Computed values

Cl on O's site in amorphous In-Ga-Zn oxide (In:Ga:Zn = 3:1:1), charge +1, as a chloride ion, with Cl bonded to In at 2.52 Å, In at 2.53 Å | r2SCAN meta-GGA (remark: a learned potential made the glass) | harmonic frequency of the defect's highest localized mode with the host clamped: 276 cm-1 | Bader effective charge of that Cl: -0.65 e
substitutional F on the O site in amorphous Ga-Zn-O (Ga:Zn = 2:1), charge -1, as a fluoride ion, with two electrons trapped near it, with F bonded to Ga at 1.85 Å, Zn at 2.29 Å | r2SCAN meta-GGA (remark: a learned potential made the glass) | harmonic frequency of the defect's highest localized mode with the host clamped: 453 cm-1 | Bader effective charge of that F: -0.79 e